1. tetragonal CrZn₂Al (P4/mmm): r2SCAN CIELAB lightness L* 77, color coordinate a* 3, color parameter b* -8, CIE 1976 a,b chroma 8
2. Mg2Zn3Ga2 (C2/m): r2SCAN reflectance (λ = 450 nm) 78 %, reflectance (λ = 550 nm) 68 %, reflectance (λ = 633 nm) 67 %, reflectance (λ = 650 nm) 67 %
3. monoclinic InCrO₄Cl (C2/m): HSE06 calculated bandgap energy 3.62 eV
4. tetragonal Ag₂InSn (P4/mmm): r2SCAN ε″ (interband, 3 eV) 11, ε″ (interband, 5 eV) 3.3
5. Cu2MgV2O8 (P21/c): r2SCAN+U Mg-site Vzz 1.26 ×10²¹ V/m², asymmetry parameter of the electric field gradient at Mg 0.70, modulus of the magnesium nuclear quadrupole coupling e²Qq/h 6.08 MHz, highest zero-field quadrupole resonance frequency of the Mg nuclei 1.69 MHz
6. LaAg2Zn (Fm-3m): r2SCAN wavelength of the dip in reflectivity 440 nm, reflectance at the local minimum of the reflection spectrum 35 %
7. indium vanadate-III: r2SCAN average Bader charge of In 2.06 e, average Bader charge of V 2.28 e, average Bader charge of O -1.08 e
8. rhombohedral SrMg₂Au₂Sn₂ (R-3m): r2SCAN dNN(Au–Sn) 2.78 Å, dNN(Mg–Au) 2.81 Å, dNN(Sr–Sn) 3.43 Å
9. HgMn4Br8 (R-3m): r2SCAN+U+rVV10 ab-plane effective electron mass 1.1 m_0
10. orthorhombic Ir₂CuB (Cmcm): r2SCAN compression modulus 264 GPa
11. triclinic C₉H₁₅BN₈ (P-1): r2SCAN+rVV10 mean atoms-in-molecules (AIM) basin volume for C 9.5 Å^3, mean atoms-in-molecules (AIM) basin volume for H 6.7 Å^3, mean atoms-in-molecules (AIM) basin volume for B 2.4 Å^3, mean atoms-in-molecules (AIM) basin volume for N 13.6 Å^3
12. Rh7Ir3 (C2/m): r2SCAN real permittivity ε′ at 633 nm -36, absorptive part ε2 of the complex permittivity for 633 nm light 37
13. rhombohedral SrCa₂PdPt₆B₂ (R-3m): r2SCAN compression modulus 142 GPa
14. rhombohedral Ca₂LaRh₉ (R-3m): r2SCAN CIELAB lightness L* 86, color coordinate a* -1, color parameter b* 3, CIE 1976 a,b chroma 3
15. triclinic vanadium(IV) carbonate (P-1): r2SCAN+U+rVV10 hole density-of-states effective mass 6.9 m_0, effective density of states in the valence band at 300 K 4.5e+20 cm⁻³, energy offset ΔE to the next same-spin valence band 0.75 eV
16. monoclinic barium tellurite (P2₁/c): r2SCAN electron effective mass 1.60 m_0
17. Pd7Pt3Cu2 (P2/m): r2SCAN plasma frequency ωp 4.58 eV, root mean square (RMS) electron velocity on the Fermi surface 3.12 ×10⁵ m/s, figure of merit ρ0λ 8.75 ×10⁻¹⁶ Ω m², smallest principal plasma frequency 3.53 eV, max. plasma freq. 5.83 eV, resistivity–mean free path product along the best axis 5.99 ×10⁻¹⁶ Ω m²
18. monoclinic Ca₂Pt₂In₃Sn (Cm): r2SCAN (remark: metallic, and in good metals electrons carry most of the heat) ratio of bulk to shear moduli (K/G) 2.02, longitudinal sound velocity vL 3.87 km/s, shear-wave speed cs 2.11 km/s, average speed of sound 2.36 km/s, θ_Debye 248 K, κ_min 0.56 W/(m K)
19. monoclinic K₂Tl₃PuO₆ (C2/m): r2SCAN+U dNN(Pu–O) 1.94 Å, dNN(Tl–O) 2.50 Å, dNN(K–O) 2.66 Å
20. monoclinic Sr₃Ag₄In₂ (C2/m): r2SCAN unscreened Drude plasma energy 3.22 eV, minimum unscreened plasma energy over polarizations 2.57 eV, energy of the lowest plasmon mode 8.49 eV, negative of the ratio of the real to the imaginary part of the permittivity at 633 nm 0.62, solar absorptance at zero transmittance 34 %, luminous transmittance of a 10 nm thick film 33 %
21. R-phase nitinol (P-3): r2SCAN calculated bandgap energy 0.00 eV [observed: TiNi (austenite, Pm-3m): band gap 0 eV (metallic, no gap)]
22. triclinic C₂₆H₃₁NO₄ (P1): r2SCAN+rVV10 m*h,a 25 m_0
23. filled skutterudite TbFe₄P₁₂: r2SCAN modulus of rigidity 128 GPa, modulus of elasticity 305 GPa, negative ratio of transverse to axial strain 0.20, ρ_calc 5.36 g cm⁻³, K 167 GPa, universal elastic anisotropy index 0.01
24. Sm3MnGaS7 (P63): r2SCAN M_tot (excl. 4f) 0.00 μB per formula unit
25. monoclinic Tl₄CeTe₄ (C2/m): r2SCAN+rVV10 energy above the hull (EAH) 47 meV/atom, E_coh per atom 3.34 eV/atom, ρ_calc 7.64 g cm⁻³, ΔEf with SOC -0.651 eV/atom
26. triclinic Na₂AgNiBr₆ (P1): r2SCAN+U+rVV10 mh at 5° to [001] 1.4 m_0, hole effective mass mh* at 5° from [100] 4.0 m_0, hole mass 5° off the (010) normal 8.0 m_0
27. monoclinic RbCoC₄O₄ (C2/c): r2SCAN O 2p electron count per atom (filled states) 4.5, DOS-weighted average of E − E_VBM over occupied O 2p states -6.11 eV
28. Sr(OH)Cl (P63mc): HSE06 calculated smallest valence-to-conduction band separation at the same k-point 6.59 eV, calculated Eg (with SOC) 6.57 eV
29. monoclinic Mg₈Ir₂In (Cm): r2SCAN reflectance (λ = 450 nm) 64 %, reflectance (λ = 550 nm) 60 %, reflectance (λ = 633 nm) 62 %, reflectance (λ = 650 nm) 63 %
30. monoclinic Nb₂SiSe₄ (P2₁/c): HSE06 calculated smallest valence-to-conduction band separation at the same k-point 0.59 eV, calculated Eg (with SOC) 0.46 eV
31. rhombohedral CaLa₂N (R3m): r2SCAN+rVV10 La 5d electron count per atom (filled states) 1.9, La 5d-band center vs. EF (occupied states) -1.80 eV, La 4f electron count per atom (filled states) 0.2, La 4f-band center vs. EF (occupied states) -1.94 eV, N 2p electron count per atom (filled states) 3.9, N 2p-band center vs. EF (occupied states) -3.26 eV
32. Sc6MgTe2 (P-62m): r2SCAN calculated bandgap energy 0.00 eV